Calculations on cerium at the thorium position ($\mathrm{Ce_{Th}}$) in Ca1 Rb2 Se4 Th1 [P2/m, no. 10] (1 out of 4) with r²SCAN0 yield a theoretical largest energy gap near the Fermi level of 2.894 eV and a theoretical energy separation between the highest filled and lowest empty states of 2.894 eV.
With GGA-PBEsol, we obtain for the (11-20) Bi1 In1 N2 Ti4 surface [P-6m2, no. 187] (slab thickness = 8.0 Å) a work function of 3.73 eV.